According to HSE06+D3, C5H13Cl3N2Mg [P21, monoclinic] has a mean distance from the Mg site to its 5 nearest neighbours of 2.322 Å.